Computed values

ZrTiNb2N4 (Pmm2) / PBEsol / bulk modulus B0 304 GPa
CaPtAsN (P4/nmm) / PET-OMat-S (machine-learned potential) / average volume per atom 17.5 Å3/atom
Ba4MgZn (P4/mmm) / HSE06 / elastic constant C33 20.99 GPa / elastic constant C44 8.56 GPa / Poisson's ratio (Hill) 0.206 / longitudinal acoustic velocity (polycrystalline average) 2.624 km/s / transverse sound velocity vt of the polycrystalline aggregate 1.597 km/s / Debye temperature (elastic) 144.8 K
NbMoN (P4/nmm) / r2SCAN / basal-plane ρe-ph at 300 K 10.25 μΩ-cm / phonon resistivity ρph parallel to c at T = 300 K 51.16 μΩ-cm / λ 0.478 / electron MFP at 300 K 12.32 nm
Ca2Pt2Ga (Immm) / r2SCAN / average volume per atom 21.1 Å3/atom
Cu2SbTe (Amm2) / r2SCAN / λ 0.583 / electron MFP at 300 K 5.718 nm
HfZr4TiSn2 (C2/m) / GAM / DOS within ~0.4 eV of EF 1.284 states/eV per atom / E_mix (ref. Zr5TiSn2 and Hf5TiSn2, both I4/mmm) 1.160 meV/atom
Mg2CuAlSe4 (I-42m), -3% (100) biaxial strain / AM05 / elastic strain energy 8.343 meV/atom / average in-plane stress (tensile positive) -1.881 GPa